| compound | case | method | remark | Fermi level above the amorphous In2O3 VBM at which charge states +4 and +3 have equal formation energy [eV] | Fermi level above the amorphous In2O3 VBM at which charge states +3 and +2 have equal formation energy [eV] | Fermi level above the amorphous In2O3 VBM at which charge states +2 and 0 have equal formation energy [eV] |
|---|---|---|---|---|---|---|
| single oxygen vacancy with an added NH unit near the amorphous HfO2/amorphous In2O3 heterointerface | in the amorphous In2O3, 2.4 Å away from interface 1 | DFT-r2SCAN | one site in one model; the glass itself may hold the carrier; the passivant doesn't stay bonded at the defect; includes a wider rearrangement of the stack; its depth differs with its charge; the same calculation in HSE06 missed its lab check | 0.67 | 0.77 | 1.04 |